First-principles data

* interstitial O at the asymmetric 40.5° grain boundary (5 -14 3)/(-5 -13 6) (Σ23) in bcc Mo, site ranked 36 of 86 from the most stable by a learned potential, 0.66 solute atoms per nm²: PBEsol + Landauer transport (remark: the same calculation in r2SCAN missed its lab check on pure metals' clean boundaries) segregation-induced change in GB specific resistance 0.066 fΩ m², specific resistance 0.957 fΩ m², mean reflection coefficient for electrons arriving from the (5 1̄4 3) grain 54.9 %, mean reflection coefficient for electrons arriving from the (5̄ 1̄3 6) grain 54.3 %, Landauer conductance per unit cross-sectional area 0.5703 ×10¹⁵ S/m²